Task: estimate the HSE06 on r2SCAN geometries result for SiO$_{2}$ [No. 152] (α-quartz structure, in compression along [10-10], other stresses relaxed) (remark: not checked against measurements).
Answer: theoretical compressive strength estimated at the r2SCAN peak-stress strain 26.3 GPa

Q: What does r2SCAN meta-GGA give for TaN [No. 187] (WC-type structure, in compression along [10-10], other stresses relaxed) (remark: not checked against measurements)?
A: The ideal strength in compression (first peak of true stress vs. strain) is 109.0 GPa, the compressive strain (L$_{0}$ − L)/L$_{0}$ at the stress peak is 16.6 % and the normalised ideal strength σ$_{id}$/E is 0.183.

Q: What does RPBE give for RuAl [Pm-3m] (in compression along [110], other stresses relaxed) (remark: not checked against measurements; in r2SCAN an instability sets in before the peak)?
A: The ideal strength in compression (first peak of true stress vs. strain) is 32.8 GPa and the compressive strain (L$_{0}$ − L)/L$_{0}$ at the stress peak is 14 %.

Q: What does DFT (PBEsol) give for GaN [No. 186] (wurtzite structure, in compression along [10-10], other stresses relaxed) (remark: not checked against measurements)?
A: The ideal strength in compression (first peak of true stress vs. strain) is 34.6 GPa and the compressive strain (L$_{0}$ − L)/L$_{0}$ at the stress peak is 16 %.

Task: estimate the DFT (PBEsol) result for Ir [No. 225] (in compression along [100], other stresses relaxed) (remark: not checked against measurements; in r2SCAN an instability sets in before the peak).
Answer: ideal strength in compression (first peak of true stress vs. strain) 57.7 GPa and compressive strain (L$_{0}$ − L)/L$_{0}$ at the stress peak 14 %

Task: estimate the HSE06 on r2SCAN geometries result for Si [No. 227] (in compression along [110], other stresses relaxed) (remark: not checked against measurements; a rough estimate, from a coarse k-mesh).
Answer: theoretical compressive strength estimated at the r2SCAN peak-stress strain 25.0 GPa